DFT results

formula	system	theory	remark	transition-state level on the energy profile, with the gas-phase reactant as zero [eV]
reaction HI* → H* + I* on Ru(0001) precovered with 3.1 Me-amd per nm²	1.59 nm² cell, Me-amd: N,N'-dimethylacetamidinate	r2SCAN+rVV10//rev-vdW-DF2	the same calculation in rev-vdW-DF2 missed its lab check on clean surfaces' barriers; any barrier to entering the layer is left out; the saddle is mainly another motion than the bond's breaking	-0.29
the reaction Al(CH3)3* → Al(CH3)2* + CH3* on Mo(110) precovered with 2.3 acac per nm²	1.75 nm² cell, acac: acetylacetonate	RPBE//rev-vdW-DF2	the layer has a lower arrangement that the search missed	1.14